Simulation summary

PBEsol run on SrScSi (P4/nmm), (001) surface finished: work function φ = 2.22 eV
r2SCAN run on (120) ScTi₄C₄O surface (P4₂/m) finished: work function φ = 3.47 eV